{"formula": "Pt3Rh", "sg": "P4/mmm", "xc": "DFT-PBEsol", "ρλ figure of merit for basal-plane transport [10⁻¹⁶ Ω m²]": 3.580, "ρ0λ along c [10⁻¹⁶ Ω m²]": 4.085, "energy difference ΔE with respect to the Pm-3m phase [meV/atom]": 0.60}
{"formula": "LaSrNS", "sg": "R3m", "xc": "hybrid DFT (HSE06)", "theoretical bandgap energy [eV]": 2.64}
{"formula": "Nb5Hf", "sg": "C2/m", "xc": "PET-MAD-S 1.6 (machine-learned potential)", "atomic volume [A^3/atom]": 18.8}
{"formula": "dicalcium cuprate (Ca2CuO3)", "sg": "Immm", "xc": "hybrid DFT (HSE06)", "D(E) averaged from about 0.2 eV below to about 0.2 eV above EF [states/eV per atom]": 0.086}
{"formula": "NbCaSbO6", "sg": "Cm", "xc": "DFT-PBEsol", "electron effective mass m* [m_e]": 0.71}
{"formula": "Na2KAsO4", "sg": "I-42m", "xc": "DFT (r2SCAN)", "directionally averaged lattice thermal conductivity κL at room temperature [W/mK]": 2.418, "κL (⊥ c, 300 K) [W/mK]": 2.820, "κL,c(300 K) [W/mK]": 1.615, "average κL at room temperature (isotopically pure) [W/mK]": 2.420}
{"formula": "Pb4HgS5", "sg": "R-3m", "xc": "DFT-PBEsol", "directionally averaged hole effective mass (harmonic mean) [m_e]": 0.343}
{"formula": "SnIn3Ag2", "sg": "Fmm2", "xc": "hybrid DFT (HSE06)", "remark": "doubtful: differences from other cells or methods may come from unequal k-meshes, smearings or other settings", "highest Gamma-point phonon wavenumber of the calculated cell [cm-1]": 159.5}